Simulation summary

- V_O–2H complex near the interface of a-Al2O3 on a-InGa3Zn2O8, d_int = 1.2 Å (in a-Al2O3, from interface #1): HSE06 (remark: one site in one model; this method missed its lab check) isotropic Zn-67 hyperfine coupling of the atom with the most spin (charge state +1) 743.1 MHz